{"compound": "a-HfO2 with F coverage of 6.7 nm⁻²", "system": "surface Hf atom (bonded to 4 O and 2 F, and to N of the adsorbate; 3.3 Å below the adsorbate-free surface's top heavy atom) beside intact adsorbed N2H4, surface coverage 0.84 nm⁻²", "method": "HSE06 ΔSCF on r²SCAN+rVV10 geometries", "remark": "its lab check passed, but had no case like this; one small patch, and a learned potential made the glass; the surface is metastable, as it has a lower form; its calibration, in a metal, may not carry over; a bond of the surface opens; less sure for a transition metal in a compound", "core-level Hf 4f7/2 binding energy (from the vacuum level of the adsorbate-free surface, calibrated to one measured line) [eV]": 22.64}